Calculated properties

InGaAl2N4 (R3m), Sc substituting for In, 1 in 4
functional: DFT (PBE)
a-axis lattice constant: 3.230 angstrom
lattice parameter c: 32.16 angstrom
mean dopant-site bond length (CN = 4): 2.062 angstrom
volumetric strain based on volume per atom: -0.851 %

Ba₂BiO₆Ta(010) surface (C2/m), 9.1 Å film
functional: DFT (r2SCAN)
electron affinity χ: 3.35 eV

GaIn₂P₂Sb (P3m1)
functional: DFT (PBE)
remark: doubtful
second-order elastic constant C44: 24.74 GPa
VRH Poisson's ratio: 0.304
estimated Vickers hardness (empirical correlation): 3.484 GPa
v_L (polycrystal): 4.117 km s⁻¹
shear sound speed (polycrystalline): 2.185 km s⁻¹
Θ_D (elastic): 240.4 K

manganese metal(110) surface (Fm3̄m), 16.1 Å film
functional: WC
remark: doubtful
work function Φ: 4.43 eV
measured: Mn (I-43m): work function 3.8 eV (photoelectric)

hafnium titanate, slab cut parallel to the (100) plane, about 12 Å thick (on the ordered crystal's own axes)
functional: DFT (PBEsol)
ionization energy: 7.24 eV

1T-titanium(IV) sulfide, neutral V_{S} center, 27-atom cell, Ti-rich
functional: optB88-vdW
E_f: -0.05 eV

Cs2PtCl3F3 (Fmm2)
functional: DFT-LDA
remark: doubtful
m_h* (harmonic average over directions): 2.360 m_e

Ni2Cu5 (C2/m), (001) surface, 14.9 Å film
functional: DFT (r2SCAN)
work function Φ: 4.67 eV

Ge₇Sn (P3m1), neutral V_{Ge} center (site 3 of 7), 32-atom cell, Sn-rich
functional: DFT (PBEsol)
E_f: 2.26 eV

rock-salt cadmium(II) oxide(001) surface, 9.4 Å film
functional: DFT (PBEsol)
surface energy per unit area: 0.68 J m-2
measured: CdO (Fm-3m): mean surface energy 0.5 J/m² (rough surface enthalpy from heat of dissolution of powder, heat of solution calorimetry)

MoP₃TaW (P3m1), neutral V_{Mo} center, 24-atom cell
functional: DFT-LDA
near-Fermi-level density of states (DOS, window half-width ≈ 0.4 eV): 0.388 states/eV per atom

Ag₂GeS₃ (Cmc2₁)
functional: MACE-MPA-0 (machine-learned potential)
formation energy from the elements: -0.23 eV per atom
measured: formation enthalpy -198 kJ/mol (298 K, EMF)